DFT results

Compound	System	Method	Median mean free path of heat-carrying phonons [nm]	Median speed of heat-carrying phonons [km s⁻¹]	Median lifetime of heat-carrying phonons [ps]
3R-zirconium dichloride	evaluated at temperature T = 600 K	r2SCAN+rVV10	30	3.2	8.2